Simulation summary

1. S5 Se3 Sn4 [No. 6]: vdW-DF-C09 hole effective mass (harmonic mean over directions) 0.643 m_0
2. Al4 As1 N2 P1 [No. 82]: r²SCAN (remark: without LO-TO splitting) ω_max(Γ) 614 1/cm
3. Al4 As3 Ga2 P3 [No. 25]: LDA enthalpy of formation -0.5 eV per atom
4. B1 Ga1 N1 P1 [No. 156], (0001) biaxial strain, ε = -3.6%: LAK hole effective mass (harmonic mean over directions) 0.374 m_0, ΔE vs. the undeformed cell 45.00 meV atom⁻¹, average in-plane normal stress (+ tensile, − compressive) -17.71 GPa
5. Ba1 Ca1 H2 N2 [No. 109]: PBEsol (remark: doubtful: the cell and its end members may not have kept one structure) energy of mixing ΔE_mix (reference states: BaHN and CaHN, both in space group I4mm) 58.53 meV atom⁻¹
6. Nb2 V1 Zn1 [No. 123]: PBEsol Debye characteristic temperature from elastic data 308.8 K
7. Cr1 Pt2 [No. 71]: PBEsol (remark: not the ground state; doubtful; without LO-TO splitting) ω_max(Γ) 207 1/cm
8. TiO2-II [Pbcn]: mBEEF calculated direct band gap 3.144 eV; vs expt.: TiO2 (anatase, I41/amd): smallest direct gap 3.5 eV